{"formula": "Si: silicon with 1 As, 1 F and 2 H added, and 2 Si removed, structure e17a4b", "xc": "PBEsol", "total energy change from the initial state [eV]": -1.22}
{"formula": "HfO2: polar orthorhombic HfO2 with 1 C, 1 Ti and 1 H added, and 1 Hf removed, in charge state +1, structure 0cb4e2", "xc": "PBEsol", "total energy change from the initial state [eV]": -1.87}
{"formula": "SiO2: α-quartz with 3 Ge and 1 O added, and 3 Si removed, in charge state −2, structure 8a6755", "xc": "PBEsol", "total energy change from the initial state [eV]": -1.00}
{"formula": "MgO: MgO with 1 B, 1 C and 1 H added, and 1 O removed, in charge state +2, structure b76620", "xc": "PBEsol", "total energy change from the initial state [eV]": -2.13}
{"formula": "BN: monolayer hexagonal BN with 3 C and 1 O added, and 3 B removed, structure 7c2741", "xc": "PBEsol", "total energy change from the initial state [eV]": -1.72}
{"formula": "SiC: 4H-SiC with 1 C, 2 N and 1 P added, and 3 Si removed, structure a411e8", "xc": "PBEsol", "total energy change from the initial state [eV]": -1.05}
{"formula": "In2O3: In2O3 with 1 N and 2 H added, in charge state −1, structure dc6a01", "xc": "PBEsol", "total energy change from the initial state [eV]": -3.83}
{"formula": "GaN: the GaN(10−10) surface with 1 Ga and 4 H added, structure 9ca1e5", "xc": "DFT (r2SCAN)", "total energy change from the initial state [eV]": -2.19}
{"formula": "Ru: the Ru(0001) surface with 3 N and 2 H added, structure 40c61d", "xc": "PBEsol", "total energy change from the initial state [eV]": -0.22}
{"formula": "InP: the InP(110) surface with 2 O and 2 H added, and 3 In removed, structure 20e8e0", "xc": "PBEsol", "total energy change from the initial state [eV]": -2.84}
{"formula": "WS2: monolayer WS2 with 1 O and 2 H added, and 2 W removed, structure 5c424e", "xc": "PBEsol", "total energy change from the initial state [eV]": 0.25}
{"formula": "MoS2: monolayer MoS2 with 1 Mo and 3 Si added, structure 748e3c", "xc": "PBEsol", "total energy change from the initial state [eV]": 1.85}